{"formula": "tetragonal FeNi(101)/trigonal SrMg₂Bi₂(0001) contact", "xc": "r2SCAN+rVV10 with HSE06 band edges", "remark": "this method failed a lab check: a barrier's change between two metals on one substrate", "n-type Schottky barrier [eV]": 0.39}
{"formula": "Os(0001) on InTaO₄(010) (wolframite type)", "xc": "r2SCAN+rVV10 with HSE06 band edges", "n-type Schottky barrier [eV]": 1.73}
{"formula": "cubic MgS(100)/orthorhombic Sb₂Se₃(100) heterointerface", "xc": "r2SCAN+rVV10 with HSE06 band edges", "valence band offset (MgS relative to Sb₂Se₃) [eV]": -0.44, "conduction band offset (MgS relative to Sb₂Se₃) [eV]": 2.05}
{"formula": "sevenfold CoSi₂(001)/Si(001) interface with N substituted for Si", "case": "at a coverage of 1.69 × 10¹⁴ atoms cm⁻²", "xc": "HSE06 hybrid DFT", "remark": "another sort of site lies lower; a lone dopant may differ; an idealized interface; the same calculation in r2SCAN failed its lab check", "n-type SBH modulation by the interfacial dopant, relative to the undoped contact [eV]": -0.06}
{"formula": "RuGa on O-terminated diamond(001)", "xc": "r2SCAN meta-GGA", "interface energy [J m⁻²]": -1.88}
{"formula": "R-3m LiPb(10-11) on I4/mmm CaO2(001)", "xc": "r2SCAN+rVV10", "remark": "this method failed a lab check: work of separation", "separation work [J m⁻²]": 2.73}
{"formula": "InAs/InP interface, coherently strained to (110)-oriented InP", "xc": "HSE06 + spin-orbit coupling", "conduction band offset (InP relative to InAs) [eV]": 0.396, "valence band offset (InAs relative to InP) [eV]": 0.613, "calculated E_g(InAs) [eV]": 0.375, "calculated E_g(InP) [eV]": 1.384, "experiment": "the interface of InP with InAs: conduction band offset = 0.5 eV (InP's edge is the higher)"}
{"formula": "Ta₂Ni/AlN(10-10) contact", "xc": "r2SCAN meta-GGA", "interface energy [J m⁻²]": 2.22}
{"formula": "film of orthorhombic RuAs₂(101) on tetragonal BaO₂(001)", "xc": "r2SCAN+rVV10", "separation work [J m⁻²]": 0.55, "minimum interfacial distance [angstrom]": 2.07, "interface dipole Δ [eV]": 1.47}
{"formula": "amorphous Ta1O1.82N0.45 on 4H-SiC", "xc": "r2SCAN with hybrid band edges", "remark": "a learned potential made the glass", "valence band offset (barrier for holes from 4H-SiC into Ta₁O₁.₈₂N₀.₄₅) [eV]": 1.088}
{"formula": "bilayer CoI2", "xc": "r2SCAN+rVV10", "interfacial work of separation [J m⁻²]": 0.219, "interfacial shear stiffness [GPa/nm]": 9.4, "interlayer gap d_gap (nucleus to nucleus) [angstrom]": 3.543}
{"formula": "film of hexagonal InN(11-20) on lorándite TlAsS₂(001)", "xc": "r2SCAN+rVV10", "separation work [J m⁻²]": 1.17, "minimum interfacial distance [angstrom]": 1.90, "interface dipole Δ [eV]": 0.15}